First-principles data

When Al2GaInN6Y2 in P1 is calculated with DFT-LDA (remark: doubtful: it includes the strain energy of another functional's geometry), the formation energy referenced to the Cm phases of YGaAlN3 and YInAlN3 is -1.442 meV atom⁻¹.